Calculated properties

[r2SCAN] intermetallic Lu₂Cu₂In in P4/mbm, No. 127: electron phonon coupling lambda = 0.45, three lowest branches share of lambda = 22 %, superconducting temperature = 0.42 K, superconducting temperature anisotropic = 0.49 K, superconducting temperature by McMillan's formula = 0.49 K, superconducting temperature by Allen and Dynes formula = 0.50 K
[r2SCAN] Ir₄SiP in P4/mmm, No. 123: electron phonon coupling lambda = 0.39, three lowest branches share of lambda = 30 %, superconducting temperature = 0.25 K, superconducting temperature anisotropic = 0.47 K, superconducting temperature by McMillan's formula = 0.29 K, superconducting temperature by Allen and Dynes formula = 0.30 K
[r2SCAN+rVV10] C4H6DyFO6 in C2/m (remark: has imaginary modes; without LO-TO splitting): highest zone-center phonon = 3527 cm⁻¹
[r2SCAN] AgPS₃ in C2/m, No. 12: mean on site force constant (Ag) = 34 N/m, mean on site force constant (P) = 351 N/m, mean on site force constant (S) = 153 N/m
[r2SCAN + spin-orbit coupling] cadmium palladium oxide CdPd₃O₄ in Pm3̄n, No. 223 (remark: The undoped crystal's own electrons and holes change the coefficient by 10 μV/K or more up to 10²⁰ per cm³ at 300 K, up to 10²¹ at 600 K and up to 10²¹ at 900 K, and the second set's often at heavier doping and lower temperature too. Those values, of which some even have their sign reversed, hang on the overlap, and on giving electrons and holes the same relaxation time. r2SCAN can close a real gap): undoped Seebeck coefficient (300 K) = -11 μV/K, undoped Seebeck coefficient (600 K) = 18 μV/K, undoped Seebeck coefficient (900 K) = 25 μV/K
[r2SCAN+rVV10] CuGaGeTe₄ in I4̄, No. 82, at 300 K: median free path (heat carriers) = 71 nm, median speed (heat carriers) = 1.7 km/s, median lifetime (heat carriers) = 38 ps
[HSE06] intermetallic ErCuPb in P6₃mc, No. 186: undoped Seebeck coefficient (a, 300 K) = -10 μV/K, undoped Seebeck coefficient (a, 600 K) = -20 μV/K, undoped Seebeck coefficient (a, 900 K) = -27 μV/K, undoped Seebeck coefficient (c, 300 K) = -9 μV/K, undoped Seebeck coefficient (c, 600 K) = -18 μV/K, undoped Seebeck coefficient (c, 900 K) = -24 μV/K
[r2SCAN + spin-orbit coupling] yttrium sulfide YS₂ in C2/m, No. 12, positive charge carriers (holes): Seebeck coefficient at 600 K (doping 1e+18 per cm³) = 717 μV/K, Seebeck coefficient at 600 K (doping 1e+19 per cm³) = 519 μV/K, Seebeck coefficient at 600 K (doping 1e+20 per cm³) = 323 μV/K, Seebeck coefficient at 600 K (doping 1e+21 per cm³) = 148 μV/K
[r2SCAN] CuAlTeS in I2₁2₁2₁, No. 24: rms displacement at 298 K (Te, a) = 0.093 Å, rms displacement at 298 K (Te, b) = 0.099 Å, rms displacement at 298 K (Te, c) = 0.096 Å, rms displacement at 298 K (S, a) = 0.096 Å, rms displacement at 298 K (S, b) = 0.097 Å, rms displacement at 298 K (S, c) = 0.098 Å
[r2SCAN] rubidium titanium fluoride Rb₂TiF₆ in P6₃mc, No. 186: refractive indices for light polarised (across c) = 1.489, refractive indices for light polarised (along c) = 1.473
[r2SCAN] AlSiP in R3m, No. 160: mean static permittivity = 10.5, mean polar phonon = 58 meV, mean phonon = 39 meV
[r2SCAN+rVV10 and r2SCAN] barium aluminum selenide BaAl₄Se₇ in Pc, No. 7 (remark: signs depend on the cell's orientation): piezoelectric strain coefficient (d11) = -7.9 pC/N, piezoelectric strain coefficient (d12) = 2.6 pC/N, piezoelectric strain coefficient (d13) = 4.8 pC/N, piezoelectric strain coefficient (d15) = -0.2 pC/N, piezoelectric strain coefficient (d24) = -8.9 pC/N, piezoelectric strain coefficient (d26) = -2.6 pC/N
[r2SCAN] Ag₂HgSiS₄ in I4̄2m, No. 121 (remark: signs depend on the cell's orientation): Pockels coefficient (r63) = 5.57 pm/V, Pockels coefficient (r41) = 5.27 pm/V
[r2SCAN] strontium bismuth oxide Sr₂Bi₂O₅ in P2₁/c, No. 14, at 300 K: lattice thermal conductivity (a) = 1.5 W/(m K), lattice thermal conductivity (b) = 1.6 W/(m K), lattice thermal conductivity (c) = 1.8 W/(m K)
[r2SCAN] B2 RuSi: vibrational free energy (50 K) = 47 meV/atom, vibrational free energy (100 K) = 45 meV/atom, vibrational free energy (200 K) = 35 meV/atom, vibrational free energy (298 K) = 15 meV/atom, vibrational free energy (600 K) = -85 meV/atom, vibrational free energy (1000 K) = -277 meV/atom
[r2SCAN + spin-orbit coupling] calcium gallium nitride Ca₃GaN₃ in P6₃/m, No. 176 (remark: The undoped crystal's own electrons and holes change the coefficient by 10 μV/K or more up to 10¹⁸ per cm³ at 900 K, and the second set's often at heavier doping and lower temperature too. Those values hang on the gap, and on giving electrons and holes the same relaxation time. r2SCAN usually makes a gap too narrow. HSE06 gives these bands a gap of 1.86 eV): undoped Seebeck coefficient (a, 900 K) = -662 μV/K, undoped Seebeck coefficient (c, 900 K) = -272 μV/K